DFT results

amorphous ternary oxide containing indium and gallium in a mole ratio of 1 to 1, Ga atom (bonded to 5 O; 3.68 Å from the defect) at interstitial H (charge -1; as a hydroxyl; nearest metals Ga at 2.5 Å, In at 2.6 Å, Ga at 2.8 Å, In at 3.2 Å and In at 3.3 Å) / r²SCAN (remark: such values missed their lab check; a learned potential made the glass; metals trap two of the electrons, and in HSE06 such forms are almost never as stable as charge +1) / ⁷¹Ga NMR quadrupolar coupling parameter C_Q: 16.7 MHz / EFG asymmetry parameter η: 0.16
cubic Ag1 Cd1 Sb1 (F$\bar{4}$3m), r2SCAN-relaxed structure / r2SCAN+SOC + Boltzmann transport with a constant relaxation time (remark: the same calculation in r2SCAN missed its lab check on Hall coefficients for a constant mean free path; without dispersion, so weakly bound layers or chains may lie too far apart; the mean Hall coefficient's sign depends on the scattering that is assumed) / low-field Hall coefficient R$_0$ at T = 295 K: -4.93 ×10⁻¹⁰ m³/C
dissociative ionization of gas-phase RhHCl by electron impact to give RhH⁺ + Cl + 2e⁻ / ωB97M-V//ωB97X-D3(BJ) (remark: not checked against measurements) / thermochemical onset at 0 K: 11.47 eV
the reaction RuHF4* + H* → RuF4* + H2* on Al-terminated RuAl(100) / rev-vdW-DF2 (remark: this method puts whole depositions too far uphill) / energy change of the surface reaction, each species adsorbed on its own: 0.10 eV
Rh(CH$_2$CHCCH$_2$)_ads → Rh_ads + CH$_2$CHCCH$_2$_ads on rhodium (211) / harmonic transition-state theory on rev-vdW-DF2 (remark: this method missed its lab check on barriers) / log10 of the forward rate constant in s⁻¹ at 200 °C: 8.5 / log10 of the forward rate constant in s⁻¹ at 300 °C: 9.2 / log10 of the forward rate constant in s⁻¹ at 400 °C: 9.7 / 300 °C reverse rate constant per site at unit coverages, log10(k/s⁻¹): 11.4
N_O defect in amorphous InGaZnO$_4$ with a low mass density of 4.75 g cm⁻³, site: O, original coordination: 3 In (2.11, 2.14, 2.26 Å), Fermi level: CBM, reference states: ½N$_2$ and ½O$_2$ / HSE06 (relaxed in HSE06) (remark: a learned potential made the glass; not checked against measurements, and a related check on crystals missed; one site in one model) / formation energy in charge state +1: 5.58 eV / formation energy in charge state 0: 4.51 eV / formation energy in charge state -1: 3.81 eV
bare amorphous Al2O3 / r2SCAN ΔSCF on r2SCAN+rVV10 geometries (remark: one small patch, and a learned potential made the glass; its calibration, in a metal, may not carry over) / binding energy E$_b$ of the 2p3/2 level of interior aluminum approximately 4 Å deep (with respect to the vacuum level, aligned to one measured peak): 80.01 eV
LuNiC2 (Amm2) / r²SCAN (remark: not checked against measurements; the lattice has imaginary phonons at 295 K in one or more functionals) / fraction of the Fermi surface area on open sheets: 100 %